Benchmark for zinc-blende AlP (F-43m)

Band gap
- calculated, DFT (LDA): 1.43 eV
- calculated, DFT-PBEsol: 1.45 eV
- calculated, mBJ: 2.42 eV
- calculated, GW (G0W0@r²SCAN): 2.65 eV
- calculated, DFT-r2SCAN: 1.93 eV
- calculated, DFT-HSE06: 2.31 eV
- calculated, GW (G0W0@HSE06): 2.85 eV
- calculated, DFT-PBE: 1.63 eV
- calculated, mTASK, on the r²SCAN structure: 2.84 eV
- calculated, GW (G0W0@PBE): 2.34 eV
- calculated, PBE0: 3.05 eV
- calculated, PBE+D3(BJ)+SOC: 1.61 eV
- calculated, GW (G0W0@LDA): 2.40 eV
- calculated, GW (G0W0@PBEsol): 2.30 eV
- measured: 2.4 eV (zincblende, indirect)
- measured: 2.41 eV (zincblende, 298 K, indirect)
- measured: 2.5 eV (300 K)
- measured: 2.42 eV (zincblende, 300 K, indirect)

Formation energy
- calculated, r²SCAN+D4: -0.733 eV/atom
- calculated, revPBE: -0.629 eV/atom
- calculated, DFT-PBEsol: -0.576 eV/atom
- calculated, BEEF-vdW, with its ensemble's spread: -0.668 eV/atom
- calculated, PET-OMat-S (machine-learned potential): -0.629 eV/atom
- calculated, DFT-HSE06: -0.739 eV/atom
- calculated, PBE0: -0.754 eV/atom
- calculated, RPBE+D3: -0.649 eV/atom
- calculated, r²SCAN+D3(BJ): -0.735 eV/atom
- calculated, RPA, on the r²SCAN structure: -0.82 eV/atom
- calculated, optB86b-vdW: -0.661 eV/atom
- calculated, DFT-PBE: -0.637 eV/atom
- calculated, RPBE: -0.629 eV/atom
- calculated, DFT (LDA): -0.606 eV/atom
- measured: -166.5 kJ/mol, or -0.8628 eV/atom (formation enthalpy, single crystal, 298 K)
- measured: -164.5 kJ/mol, or -0.8525 eV/atom (formation enthalpy, 298 K, relative to white phosphorus)

Density
- calculated, HSE06+D3: 2.42 g/cm³
- calculated, HSEsol: 2.37 g/cm³
- calculated, r²SCAN+rVV10: 2.35 g/cm³
- calculated, DFT (LDA): 2.396 g/cm³
- calculated, DFT-HSE06: 2.34 g/cm³
- calculated, DFT-r2SCAN: 2.34 g/cm³
- calculated, B3LYP: 2.29 g/cm³
- calculated, r²SCANh: 2.35 g/cm³
- calculated, DFT-PBEsol: 2.351 g/cm³
- calculated, LAK: 2.31 g/cm³
- calculated, vdW-DF3-opt2: 2.33 g/cm³
- calculated, DFT-PBE: 2.306 g/cm³
- measured: 2.4 g/cm³ (cubic, 300 K)
- measured: 2.401 g/cm³ (zincblende)
- measured: 2.42 g/cm³ (zincblende, 298 K)

Direct gap
- calculated, optB88-vdW: 3.14 eV
- calculated, GW (G0W0@r²SCAN): 4.49 eV
- calculated, DFT-PBE: 3.09 eV
- calculated, DFT-HSE06: 4.16 eV
- calculated, PBE+SOC: 3.07 eV
- calculated, GW (G0W0@PBE): 4.14 eV
- calculated, DFT (LDA): 3.21 eV
- calculated, mBJ: 4.18 eV
- calculated, r²SCANh, on the r²SCAN structure: 4.42 eV
- calculated, GW (G0W0@PBEsol): 4.14 eV
- calculated, PBE0: 4.92 eV
- calculated, DFT-PBEsol: 3.13 eV
- calculated, DD-r²SCANH: 4.55 eV
- calculated, RPBE+D4: 3.62 eV
- measured: 3.62 eV (smallest direct gap)
- measured: 3.6 eV (smallest direct gap, 298 K)

Debye temperature
- calculated, DFT-PBEsol: 535.2 K
- calculated, vdW-DF3-opt2: 538 K
- calculated, PBEsol+D3: 530.7 K
- calculated, GFN1-xTB (tight binding): 490.1 K
- calculated, DFT-r2SCAN: 569.1 K
- calculated, BEEF-vdW: 550 K
- calculated, OFR2: 546 K
- calculated, DFT-HSE06: 565 K
- calculated, DFT-PBE: 543.6 K
- calculated, r²SCAN0: 578 K
- calculated, r²SCAN+D4: 562 K
- calculated, PBE0: 566 K
- calculated, rev-vdW-DF2: 538 K
- calculated, DFT (LDA): 540.9 K
- measured: 687 K (300 K)

Static dielectric constant
- calculated, r²SCAN+rVV10: 9.47
- calculated, revPBE+D3: 9.99
- calculated, revPBE: 10.3
- calculated, RPBE: 10.3
- calculated, DFT-PBEsol: 10.52
- calculated, DFT-PBE: 10.41
- calculated, PBEsol+D3(BJ): 10.38
- calculated, r²SCAN+D4: 9.45
- calculated, DFT (LDA): 10.48
- calculated, PBE0: 9.25
- calculated, PBE+D3(BJ): 10.23
- calculated, r²SCAN+D3: 9.43
- calculated, DFT-r2SCAN: 9.493
- calculated, DFT-HSE06: 9.36
- measured: 9.8 (zincblende, 298 K)
- measured: 9.9 (zincblende)
- measured: 9.6 (cubic)

Bulk modulus
- calculated, DFT-HSE06: 90 GPa
- calculated, revTPSS: 86.5 GPa
- calculated, r²SCAN+D4: 92.2 GPa
- calculated, RPA, on the r²SCAN structure: 90.7 GPa
- calculated, PBE0: 90.9 GPa
- calculated, optB88-vdW: 82.35 GPa
- calculated, DFT-PBE: 82.66 GPa
- calculated, DFT-PBEsol: 86.88 GPa
- calculated, SOGGA11: 88.68 GPa
- calculated, r²SCAN+rVV10: 92 GPa
- calculated, SCAN: 91.3 GPa
- calculated, AM05: 84.64 GPa
- calculated, vdW-DF-cx: 85.9 GPa
- calculated, PBE+D3: 88.5 GPa
- measured: 95 GPa

Lattice thermal conductivity at 300 K
- calculated, PET-OMAD-S (machine-learned potential): 85.78 W/(m K)
- calculated, Boltzmann equation in the hybrid HSE06+D3, by the Boltzmann equation in HSE06: 111.5 W/(m K)
- calculated, Boltzmann equation in r²SCAN+rVV10: 105.7 W/(m K)
- calculated, Boltzmann equation in the hybrid HSE06, by the Boltzmann equation in HSE06: 106.1 W/(m K)
- calculated, Boltzmann equation in r²SCAN: 106.6 W/(m K)
- calculated, PET-OMAD-S+D3(BJ) (machine-learned potential): 89 W/(m K)
- calculated, PET-OMat-S (machine-learned potential): 91.4 W/(m K)
- calculated, DFT-r2SCAN: 107.1 W/(m K)
- calculated, PET-MAD-S 1.6 (machine-learned potential): 116 W/(m K)
- calculated, PET-MAD-S 1.6+D3(BJ) (machine-learned potential): 121 W/(m K)
- calculated, PET-OMat-S+D3(BJ) (machine-learned potential): 95.29 W/(m K)
- calculated, Slack's formula on r²SCAN+rVV10's elastic constants: 37.3 W/(m K)
- calculated, DFT-PBEsol: 85.9 W/(m K)
- measured: 92 W/(m K) (thermal conductivity, cubic)
- measured: 0.9 W/(cm K), or 90 W/(m K) (thermal conductivity, 300 K)

Thermal expansion at 300 K
- calculated, DFT-r2SCAN: 3.5 10⁻⁶/K
- calculated, PET-OMAD-S (machine-learned potential): 2.843 10⁻⁶/K
- calculated, DFT (LDA): 2.735 10⁻⁶/K
- calculated, DFT-PBE: 3.588 10⁻⁶/K
- calculated, r²SCAN, quasi-harmonic to first order: 3.5 10⁻⁶/K
- calculated, DFT-PBEsol: 2.889 10⁻⁶/K
- measured: 4.5 10⁻⁶/K (zinc blende)

LO phonon
- calculated, DFT-HSE06: 505 cm⁻¹
- calculated, DFT-PBEsol: 488 cm⁻¹
- calculated, PBE0: 507 cm⁻¹
- calculated, B3LYP: 496 cm⁻¹
- calculated, revPBE: 479 cm⁻¹
- calculated, DFT-r2SCAN: 500 cm⁻¹
- calculated, r²SCANh: 506 cm⁻¹
- calculated, HSE06+D3: 521 cm⁻¹
- calculated, RPBE: 477 cm⁻¹
- calculated, r²SCAN+D4: 505 cm⁻¹
- calculated, DFT-PBE: 482 cm⁻¹
- calculated, PBE+D3: 497 cm⁻¹
- calculated, DFT (LDA): 494 cm⁻¹
- calculated, r²SCAN+rVV10: 503 cm⁻¹
- measured: 62.1 meV, or 501 cm⁻¹ (zincblende)
- measured: 62 meV, or 500 cm⁻¹ (300 K)